## strontium zirconium oxide (SrZrO3) [No. 62], +1.2% uniaxial strain along [100]
CAM-B3LYP results
calculated VBM–CBM gap: 8.6 eV

## Ba3Sc2Bi4 [C2/m], +1.5% biaxial strain in the (100) plane
GW (G₀W₀@PBE) results
calculated VBM–CBM gap: 1.1 eV

## intermetallic Zr4In2AlGa [No. 65], +2% biaxial strain in the (001) plane, other dimensions held
r²SCAN results
calculated VBM–CBM gap: 0.0 eV

## Hf2FeSi [Cmcm]
HSE06 results
remark: doubtful: it relaxed to a cell whose proportions differ from the given one's by over 8%
calculated VBM–CBM gap: 0.0 eV

## intermetallic WAu3 [No. 59], +1.5% uniaxial strain along [010]
HSE12 results
calculated VBM–CBM gap: 0.0 eV

## ruthenium platinum nickel germanide (RuPtNi2Ge2) [No. 99]
PBEsol+DMFT results
calculated VBM–CBM gap: 0.0 eV

## Cu2MnZrS4 [Fmm2]
PBEsol results
calculated VBM–CBM gap: 0.9 eV

## Zn3Mg2S3Te2 [No. 160]
rev-vdW-DF2 results
calculated VBM–CBM gap: 0.4 eV